First-principles data

Compound, Symmetry, System, Method, Strain normal to the (0001) plane [%]
RuCoNi, "P3m1, No. 156", +1% equibiaxial strain in (0001), DFT-PBEsol, -0.564
MgZnO2, R-3m, -0.75% biaxial strain in the (0001) plane, DFT-PBE, 0.425
SnGeSe2, "R-3m, No. 166", -1% equibiaxial strain in (0001), DFT-PBEsol, 0.990
Li2Zn2PAs, "R3m, No. 160", +3.6% equibiaxial strain in (0001), DFT-PBE, -1.445
Pb3CdS4, "R-3m, No. 166", +3% equibiaxial strain in (0001), DFT-PBE, -3.026
Li7TaO6, R3, +0.5% biaxial strain in the (0001) plane, DFT-PBE, -0.345
Se (selenium), "P3121, No. 152", +1.5% equibiaxial strain in (0001), PBE+D3(BJ), -0.784
TaNb2WC2, "P3m1, No. 156", -2% equibiaxial strain in (0001), DFT-PBE, 1.270
Mg3P2 (magnesium phosphide), "P-3m1, No. 164", -0.5% equibiaxial strain in (0001), DFT-PBEsol, 0.317
Cu6GaBi, P-6m2, -1% biaxial strain in the (0001) plane, DFT-PBE, 1.269
2H-molybdenum ditelluride, "P63/mmc, No. 194", -2% equibiaxial strain in (0001), rev-vdW-DF2, 1.075
Zn8S7Se, "P3m1, No. 156", -1.5% equibiaxial strain in (0001), DFT-PBE, 0.914
Si3H, "P-3m1, No. 164", +2% equibiaxial strain in (0001), rev-vdW-DF2, -1.222
CoNiO2, "R-3m, No. 166", -2.4% equibiaxial strain in (0001), DFT-PBE, 2.678
SnSb2Se2Te2, "R-3m, No. 166", +0.8% equibiaxial strain in (0001), DFT (r2SCAN), -0.996
TiMo3N4, P-6m2, +1.5% biaxial strain in the (0001) plane, DFT-PBE, -0.798
ZrSnO4, "P-3m1, No. 164", -1.5% equibiaxial strain in (0001), PBE+D3(BJ), 0.994
Al2AsSb, "P3m1, No. 156", -3% equibiaxial strain in (0001), DFT-PBEsol, 1.552
W2ReO9, "P-3m1, No. 164", +2.4% equibiaxial strain in (0001), DFT-PBEsol, -2.870
Ni2Cu5, R-3m, +2.4% biaxial strain in the (0001) plane, DFT (LDA), -1.769
Hg3SSeTe, "P3m1, No. 156", -0.8% equibiaxial strain in (0001), DFT-PBE, 0.619
Ga3Sb2As, P3m1, -1.5% biaxial strain in the (0001) plane, DFT-PBEsol, 0.781
SnWS3Se, "P3m1, No. 156", +1% equibiaxial strain in (0001), r2SCAN+D3(BJ), -0.381
VMoN2, "P-3m1, No. 164", +1.5% equibiaxial strain in (0001), DFT-PBEsol, -0.709
SiGe15, P3m1, -1% biaxial strain in the (0001) plane, DFT-PBEsol, 0.347
Ge7SiC8, P3m1, +1.6% biaxial strain in the (0001) plane, rev-vdW-DF2, -0.882
TaNb4C5, "R-3m, No. 166", +1.5% equibiaxial strain in (0001), DFT-PBE, -1.056
CdHgZn2Te4, "R3m, No. 160", +2.25% equibiaxial strain in (0001), DFT-PBEsol, -1.592
TiMo3S8, "P-6m2, No. 187", -2% equibiaxial strain in (0001), r2SCAN+D3(BJ), 0.762
Ga5P3As2, "R3m, No. 160", +2.4% equibiaxial strain in (0001), DFT-PBE, -0.938
Zn2NCl, "R3m, No. 160", +2% equibiaxial strain in (0001), PBE+D3(BJ), -1.120
Zr3Te2S, R32, +0.8% biaxial strain in the (0001) plane, DFT-PBE, -0.627